Na3LiSr2O4 (space group Cm), +2% biaxial strain in the (100) plane, other dimensions held
functional: PBEsol
static permittivity: 15.3

CsK$_2$Ag$_3$Sb$_2$ (space group R$\bar{3}$m, rhombohedral)
functional: PBEsol
remark: doubtful
static permittivity: 13.2